1. Ta (tantalum) (space group P42/mnm), C bound to a monovacancy, lowest in energy of the symmetry-distinct Ta sites: PBEsol on rescaled r²SCAN geometries (remark: not checked against measurements; includes the vacancy's move to another kind of site) common logarithm of the vacancy content per matrix atom that puts half of the C in C–vacancy complexes at 100 °C -5.7, common logarithm of the vacancy content per matrix atom that puts half of the C in C–vacancy complexes at 400 °C -3.3, common logarithm of the vacancy content per matrix atom that puts half of the C in C–vacancy complexes at 800 °C -2.2
2. RhSi (rhodium silicide) (space group Pnma), V_Rh–C complex: r²SCAN+rVV10 on rescaled r²SCAN geometries (remark: not checked against measurements) common logarithm of the vacancy content per matrix atom that puts half of the C in C–vacancy complexes at 100 °C -24.8, common logarithm of the vacancy content per matrix atom that puts half of the C in C–vacancy complexes at 400 °C -13.9, common logarithm of the vacancy content per matrix atom that puts half of the C in C–vacancy complexes at 800 °C -8.8